DFT results

gaseous BH(OMe), name: hydrido(methoxo)boron
functional: ωB97M-V without VV10//ωB97X-D3(BJ)
dipole moment: 1.78 D

hcp Ru [P63/mmc], In on Ru's site
functional: r²SCAN
remark: the same calculation in PBEsol missed its lab check
V_rel: 5.8 Å^3
slope of the defect formation energy versus biaxial strain in the (001) plane (tensile positive): -124 meV/%
dE_f/dε (uniaxial stress ∥ [100], tensile ε > 0): -46 meV/%

Ti5Al2C3 [R-3m], r2SCAN structure
functional: LAK + Boltzmann transport with a constant relaxation time
remark: the same calculation in r2SCAN missed its lab check on Hall coefficients for a constant mean free path; so anisotropic that a polycrystal's value can lie far from the mean
ordinary Hall effect (OHE) coefficient in a weak a-axis magnetic field at 295 K (negative for electrons): -5.88 ×10⁻¹⁰ m³/C
295 K low-field ordinary Hall coefficient (B along c, electrons negative, holes positive): 1.64 ×10⁻¹⁰ m³/C
directional mean of the ordinary Hall coefficient for ωcτ ≪ 1 at 295 K (RH < 0 for electrons): -3.38 ×10⁻¹⁰ m³/C

single gas-phase pair of neutral Li and F atoms, lowest-lying electronic state obtained
functional: scalar-relativistic r2SCAN
E_HOMO at R = 0.05 Å: -4.59 eV
E_HOMO at R = 0.07 Å: -4.47 eV
E_HOMO at R = 0.1 Å: -4.27 eV
E_HOMO at R = 0.125 Å: -4.08 eV
E_HOMO at R = 0.15 Å: -3.93 eV
E_HOMO at R = 0.2 Å: -3.74 eV

the reactant complex of the gas-phase reaction MoO2Br2 + Si(OCH3)(OSiH3)3 → MoO2(CH3O)Br + SiBr(OSiH3)3, singlet; second reactant: a molecular model of a methoxy group; surface modeled: silica
functional: r2SCAN-D4//ωB97X-D3(BJ)
remark: not checked against measurements
enthalpy minus the summed enthalpies of the isolated reactants, all at 298 K: -35.2 kJ/mol

gas-phase ion-pair formation e⁻ + AsMe2(SMe) → AsMe(SMe)⁺ + CH3⁻ + e⁻
functional: r2SCAN-D4//ωB97X-D3(BJ)
remark: not checked against measurements
thermochemical reaction threshold ΔE(0 K): 9.60 eV

second transition state in the aqueous cleavage of the Si-O bond of Si(NHSiH3)(OSiH3)(OH)-OSiH3 (a cluster model of silicon oxynitride) by F⁻, 3 further explicit waters, etchant at 1 mol/L, associative path; at this point: Si-O breaks
functional: ωB97M-V/SMD//B3LYP-D4
Si-O Wiberg bond order (bond to the leaving group): 0.17
charge of the central Si in Knizia's intrinsic atomic orbital scheme: 1.89 e
net atomic charge of the leaving O from IAO population analysis: -1.03 e

gaseous Se(OEt)2, name: diethoxoselenium
functional: B2GP-PLYP-D3(BJ)//ωB97X-D3(BJ)
remark: not checked against measurements
first vertical ionization energy: 8.39 eV
first adiabatic ionization energy: 7.94 eV
adiabatic electron affinity (EA_a): 0.81 eV
anion VDE: 2.82 eV

WC [P6̄m2, #187], migration of the sodium interstitial
functional: r²SCAN
Bader charge on Na at the saddle point: 0.74 e
Na magnetic moment at the saddle point: 0.0 Bohr magnetons
saddle-point relaxation volume: 14.4 Å^3
shortest Na-W interatomic distance at the saddle point: 2.05 Å
shortest Na-C interatomic distance at the saddle point: 2.24 Å

bare Cu(111), reaction triazole → C2H2N3* + H* (by N-H scission; triazole = 1,2,4-triazole), 0.88 nm² cell
functional: r2SCAN+rVV10
QTAIM charge of the reacting N atom at the transition state: -0.80 e
QTAIM charge of the reacting H atom at the transition state: 0.07 e

Mn at the coincidence interface of Ru(0001) with β-Si3N4(0001), one solute atom per 1.58 nm², matched at 25:3 surface cells, rotated by 30°, Si3N4 strained by 2.6% and 2.6%
functional: r²SCAN
remark: not checked against measurements; an idealized interface, with no sites tried inside the Si3N4
impurity segregation energy from substitutional solution in bulk ruthenium, energetically most favourable site (negative if bound): -0.77 eV

free-standing (100) film of 4 cation layers cut from body-centred tetragonal (P42/mnm) GaN, Miller indices referred to a 5.5 × 5.5 × 3.2 Å cell, clean surface
functional: r2SCAN+rVV10
remark: not checked against measurements
average cation Bader charge in cation layer 1 from the surface (averaged over both surfaces): 1.60 e
average cation Bader charge in cation layer 2 from the surface (averaged over both surfaces): 1.63 e